Calculated properties

With DFT-r2SCAN, we obtain for NbN2 (No. 139) a net magnetization of 0.00 μB/atom. With DFT-r2SCAN, we obtain for Ca2La3Ge5 (No. 62) (remark: the magnetic order is undecided) a net magnetization of 0.12 μB/atom.